First-principles data

With PET-OMat-S (machine-learned potential), we obtain for Zr2ZnAl (I4/mmm, tetragonal) an elastic constant C44 of 80.44 GPa, a Poisson's ratio (Hill average) of 0.328, a longitudinal speed of sound in a polycrystal of 4.982 km/s, a transverse speed of sound in a polycrystal of 2.518 km/s and an elastic Debye temperature of 315.1 K.
With PET-OMat-S (machine-learned potential), we obtain for ordered Ta0.625Nb0.375C (R-3m, rhombohedral) an elastic constant C44 of 209.8 GPa and a Poisson's ratio (Hill average) of 0.258.
With rev-vdW-DF2, we obtain for ordered Hf0.75Zr0.25Se2 (R-3m, rhombohedral) an elastic constant C44 of 3.65 GPa, an energy of mixing from ZrSe2 and HfSe2 in the R-3m structure of 0.451 meV/atom and a Poisson's ratio (Hill average) of 0.286.
Calculations on NaAg4Cl5 (I4/mmm, tetragonal) with PET-MAD-S 1.6+D3(BJ) (machine-learned potential) yield an elastic constant C44 of 2.55 GPa, a Poisson's ratio (Hill average) of 0.421, a longitudinal speed of sound in a polycrystal of 3.304 km/s, a transverse speed of sound in a polycrystal of 1.217 km/s and an elastic Debye temperature of 148.9 K.